compound & space group & system & theory & remark & result \\
\hline
wurtzite beryllium monoxide & P6$_{3}$mc & H interstitial migration, path: the lowest for long-range travel within one plane, charge -1 & HSE & not checked against measurements & diffusion energy barrier 1.37 eV; activation volume for migration (positive when the barrier increases with pressure) 3.6 Å^3; slope of migration energy vs. tensile biaxial strain in the (001) plane 1 meV/%; minimum strain derivative of the migration barrier over orientations, uniaxial stress along [100] (tensile strain positive) 0 meV/%; highest change in migration barrier per unit tensile strain over all orientations, uniaxial stress along [100] 1 meV/% \\
the Ca vacancy on Ca/Si-terminated CrB-type CaSi(001) & - & ideal cut & r²SCAN & this method missed its lab check on pure metals' adatoms; its lowest form is Si vacancy plus Si on Ca's site; this ideal face wouldn't be stable in equilibrium; uses lower magnetic states in which it wasn't relaxed & migration energy along [100] 1.49 eV; ΔE$_{mig}$ (∥ [100], relative to lowest metastable state on path) 0.85 eV \\
hexagonal pentatitanium trisilicide & P6$_{3}$/mcm & vacancy-assisted Al migration, substitutional on the Ti site, paired with V_Ti & RPBE on r²SCAN geometries & not checked against measurements; activation energies built on it missed their lab check & migration energy along [001] 2.46 eV; upper bound on the migration barrier for three-dimensional diffusion 2.73 eV; highest saddle-point energy for solute jumps, relative to the most stable solute–vacancy pair 1.75 eV \\
face-centered cubic iridium & - & Ge–vacancy pair moving on the Ir sublattice, path: the lowest for long-range travel & RPBE & - & diffusion energy barrier 2.06 eV \\